With r²SCAN, we obtain for a neutral Li_i center in inverse spinel nickel(II) aluminate [#74] (28-atom cell, from the pure elements) a formation energy E_f of 1.83 eV.

Calculations on Fe substituting for Si (site 2 of 2) in 4H-SiC [P63mc] (1 in 16) with r²SCAN+rVV10 yield a ΔE_sub of 3.86 eV.

With HSE06, we obtain for a neutral Nb_Ti center (site 2 of 2) in Zr2Ti2NbN5 [#160] (40-atom cell, from the pure elements) (remark: doubtful: it includes the strain energy of another functional's geometry) a formation energy E_f of 1.09 eV.

Calculations on the (001) surface plane of Zr6NO2 [#58] (9.7 Å film) with HSE06 (remark: doubtful: it includes the strain energy of another functional's geometry) yield a surface energy σ of 1.84 J m⁻².